DFT results

## Fe2BaF8 (C2), O substitutional on F (site 2 of 4), substituted fraction x = 1/24
HSE06 results
unit-cell parameter a: 13.86 Å
b: 4.702 Å
unit-cell edge length c: 4.784 Å
average nearest-neighbor distance at the doped site: 1.607 Å
change in average atomic volume: -0.633 %

## MnAsS4, atomically thin sheet
PBEsol+DMFT results
maximum dynamically screened moment of a d shell in the paramagnetic state: 2.433 Bohr magnetons
largest instantaneous d-shell moment m_inst: 2.819 Bohr magnetons

## Co3Ir5Ru4 (P3m1)
optB88-vdW results
DOS within ~0.4 eV of EF: 1.116 states/eV per atom
spin polarization near EF: -2.09 %
largest atomic spin magnetic moment: 1.234 Bohr magnetons

## NiCoFe2 (R3m), (11-20) facet, slab thickness = 6.2 Å
r2SCAN results
remark: doubtful: the cells may differ in a second way, such as a distortion that only some of them made, so their differences needn't come from the stated change
avg. NN distance rNN: 2.377 Å
extent of the slab's atomic coordinates along the surface normal: 5.163 Å
closest atom–atom distance: 2.264 Å

## InGa7Te2Se6 (P3m1), neutral H interstitial, 48-atom cell, from the pure elements
r2SCAN+D3(BJ) results
E_f: 1.87 eV

## MgCd2Zn3Se6 (P3m1), neutral Se vacancy (site 2 of 6), 36-atom cell, from the pure elements
PBEsol results
E_f: 2.25 eV

## LaCu7O12 (Im-3)
PBEsol+DMFT results
maximum dynamically screened moment of a d shell in the paramagnetic state: 0.155 Bohr magnetons
largest instantaneous d-shell moment m_inst: 0.984 Bohr magnetons

## ZnInLaSe3 (P21/m)
HSE06 results
ρ: 4.949 g/cm^3
avg. NN distance rNN: 2.762 Å
unit-cell parameter a: 9.270 Å
b: 4.262 Å
unit-cell edge length c: 9.694 Å
angle between the a and c axes of the conventional cell: 103.1 °